Computed values

When rhombohedral MgSb₂Te₄ [R3̄m, #166] is calculated with Boltzmann equation in r2SCAN+rVV10, the share of the lattice thermal conductivity that is tunnelling between modes at 300 K by the Boltzmann equation in r2SCAN is 10.34 %, the ratio of the best direction's lattice thermal conductivity to the worst's at 300 K by the Boltzmann equation in r2SCAN is 3.00, the lattice thermal conductivity in its worst direction at 300 K by the Boltzmann equation in r2SCAN is 0.64 W/(m K), the mean width of the phonons, as a share of their frequency, at 300 K by the Boltzmann equation in r2SCAN is 3.80 % and the mean lattice thermal conductivity at 300 K by the Boltzmann equation in r2SCAN is 1.49 W/(m K).

We ran DFT-r2SCAN on Zr3RuO [Cmcm] and found that its net magnetic moment is 0.00 μB/atom.

When cubic La₃MgN [Pm3̄m, #221] is calculated with DFT-PBEsol, the shear modulus is 36 GPa and the Young's modulus is 90 GPa.

When tetragonal Cd₃BeTe₄ [I4̄2m, #121] (temperature: 300, bands: hse06, carriers: electrons, doping: 19) is calculated with derived from HSE06 and from r2SCAN's bands fitted to HSE06's (with spin-orbit coupling), the computed band gap with spin-orbit coupling is 1.79 eV.

When hexagonal TmMn₆Ge₆ [P6/mmm, #191] is calculated with r2SCAN+DMFT at 600 K with a fixed double counting, paramagnetic, with an assumed rate for phonons, the resistivity at 600 K by DMFT is 173 μΩ cm and the Seebeck coefficient at 600 K by DMFT is -3.5 μV/K.

When tetragonal HfIn [P4/mmm, #123] is calculated with r2SCAN+rVV10, the density is 11.56 g/cm³, the energy above competing phases is -19 meV/atom, the cohesive energy is 4.95 eV/atom and the states at Fermi level is 0.53 per eV per atom.

When L21 MgNi₂Sb is calculated with DFT-PBEsol, the bulk modulus is 127 GPa.

We ran DFT-r2SCAN on Sr2Y2O5 [Pbam] and found that its lattice thermal conductivity along a at 300 K by the Boltzmann equation in r2SCAN is 2.08 W/(m K), its lattice thermal conductivity along b at 300 K by the Boltzmann equation in r2SCAN is 2.93 W/(m K), its lattice thermal conductivity along c at 300 K by the Boltzmann equation in r2SCAN is 2.69 W/(m K), its free path beyond which half of the heat is carried at 300 K by the Boltzmann equation in r2SCAN is 11.7 nm, its mean lattice thermal conductivity with one isotope of each element at 300 K by the Boltzmann equation in r2SCAN is 2.57 W/(m K) and its share of the heat-carrying phonons' scattering that is by four-phonon collisions at 300 K by the Boltzmann equation in r2SCAN is 9.8 %.